Computed values

Formula, Space group, Method, Remark, Result
orthorhombic Ba₃CeSe₇, Imm2, r2SCAN+rVV10 shifted to the HSE06 gap, -, long-wavelength refractive index 2.58; high-frequency dielectric constant ε_∞ 6.68; n(589 nm) 3.42; long-wavelength refractive-index anisotropy 0.127; birefringence value (Δn) at λ = 589 nm 0.668; photon energy at which the direct absorption coefficient reaches 1 μm⁻¹ 1.85 eV
Sm3WO6(BO3), P63, r2SCAN shifted to the HSE06 gap, -, ordinary refractive index at 589 nm 2.04; refractive index n_c at 589 nm 2.08
Nb3Mn8Rh, P3m1, DFT (r2SCAN), -, n(Nb 4d) per atom summed over filled states 4.4; band center ε_4d − E_F of occupied Nb states -2.10 eV; n(Mn 3d) per atom summed over filled states 5.7; band center ε_3d − E_F of occupied Mn states -2.99 eV; n(Rh 4d) per atom summed over filled states 8.3; band center ε_4d − E_F of occupied Rh states -2.71 eV
BaLaCo4As4, P4/mmm, DFT (r2SCAN), -, average volume of barium atoms by Bader partitioning 26.1 Å3; average volume of lanthanum atoms by Bader partitioning 21.2 Å3; average volume of cobalt atoms by Bader partitioning 13.0 Å3; average volume of arsenic atoms by Bader partitioning 21.7 Å3
monoclinic Sc₂RhGa₂, C2/m, DFT (r2SCAN), "metallic, and in good metals electrons carry most of the heat", Pugh ratio (K/G) 3.28; compressional wave velocity 4.90 km s⁻¹; v_t 2.28 km s⁻¹; average sound velocity 2.57 km s⁻¹; Debye temperature 290 K; minimum lattice thermal conductivity 0.76 W m-1 K-1
tetragonal CrRh₉Pt₂, P4/mmm, DFT (r2SCAN), -, shear modulus μ 144 GPa; E 364 GPa; Poisson's ratio 0.27; density 13.6 g/cm^3; incompressibility K 262 GPa; universal anisotropy 0.32
orthorhombic Y₂NiPdAl₄, Amm2, DFT (r2SCAN), -, n(Al 3p) per atom summed over filled states 2.3; band center ε_3p − E_F of occupied Al states -2.79 eV
orthorhombic Mn₂Ir, Pnma, DFT (r2SCAN), -, cell volume per atom 14 Å³/atom